Computed values

Calculations on Ge3Si3C2 (P3m1) with DFT-PBE yield a near-Fermi-level density of states (DOS, window half-width ≈ 0.4 eV) of 0.147 states/eV per atom.
With DFT-PBEsol, we obtain for neutral Al on the In site in InGaAl2O6 (R3) (40-atom simulation cell) an average outward breathing displacement of the defect's nearest neighbours of -0.162 Å and a largest atomic shift in the host crystal of 0.234 Å.